Sn2As [P-3m1]
functional: r2SCAN+rVV10
maximum plasma frequency over all directions: 9.21 eV

Rb2KCuSi4 [Ama2]
functional: a learned potential, harmonic, on a structure that the potential relaxed and DFT didn't
lowest zone-center optical phonon frequency (MLIP, imaginary shown as negative): 22 cm-1
maximum phonon frequency at Γ from a machine-learned interatomic potential (no NAC): 492 cm-1
lowest vibrational wavenumber among modes that double the unit cell (machine-learned force field, negative when imaginary): -29 cm-1
imaginary soft-mode frequency from an ML potential (most negative value, 0 if none): -29 cm-1
upper limit of the phonon spectrum predicted by an ML potential: 493 cm-1

KBa2LuSi2O8 [C2/c]
functional: r2SCAN
mean linear thermal expansion coefficient at 300 K within the full quasi-harmonic approximation (r2SCAN): 13.5 10⁻⁶/K
fraction of the positive contribution to thermal expansion canceled by modes with negative Grüneisen parameters at 300 K (r2SCAN): 0.0 %
absolute deviation of the average CLTE at 300 K from 17 × 10⁻⁶/K, calculated with r²SCAN: 4.5 10⁻⁶/K

CsPbF3 [R3m]
functional: r2SCAN+rVV10
computed Eg: 3.7 eV

γ-SnF2
functional: r2SCAN+rVV10 with independent particles and HSE06's gap, where absorption reaches 1 per μm
remark: by direct transitions alone, 0.70 eV above the indirect gap
photon energy at α = 1 × 10⁴ cm⁻¹: 4.87 eV

alpha-HgI2
functional: HSE06+D3
magnetic moment per atom: 0.0 μ_B/atom

CoO(OH) [R3m]
functional: r2SCAN+rVV10
potential well depth ΔE of the polar state: 2.3 meV/atom
polarization switching barrier: 2.3 meV/atom

Li2Mg2Ga5Al [R3m]
functional: r2SCAN
magnetic moment per atom: 0.0 μ_B/atom

PbSb2Te4 [R-3m]
functional: r2SCAN+rVV10
lowest optical phonon frequency at Γ: 33 cm-1
top of the phonon spectrum at Γ with the LO–TO correction applied: 166 cm-1
average frequency ω_avg of the polar lattice vibrations: 55 cm-1

NaLaGeSe4 [P21]
functional: r2SCAN
D_calc: 4.44 g/cm3
signed distance to the hull of all other phases (positive above): 22 meV/atom
cohesive energy: 4.02 eV/atom

chalcopyrite AgGaSe2
functional: r2SCAN
bulk modulus: 57 GPa
shear elastic modulus: 17 GPa
Young's modulus: 47 GPa
observed: bulk modulus 65 GPa (chalcopyrite)

BaSrO2 [I4_1/amd]
functional: r2SCAN
computed Eg: 2.8 eV

CaMgIn4Sn2 [P4/mmm]
functional: r2SCAN
mean atomic volume: 25 Å³ per atom

SrCa2Sb2 [P-3m1]
functional: an optimally tuned hybrid (PBE-based, with a spin-orbit correction)
computed Eg,dir − Eg,fund (OT hybrid functional): 0.70 eV

Nb3Co2Rh4B6 [P1]
functional: r2SCAN, from the Fermi surface
average plasma frequency: 1.65 eV

V2RuIr [I4/mmm]
functional: PBE
formation energy from the elements: -0.3 eV/atom